MgV2O2F6 (P1) was studied in r2SCAN+U shifted to the HSE06 gap, where its RI at 589 nm (close to the ab-plane normal) equals 1.54, its refractive index n at 4° from [010] (λ = 589 nm) equals 1.79 and its real part of the refractive index at 589 nm with the electric field 6° off the a axis equals 1.93.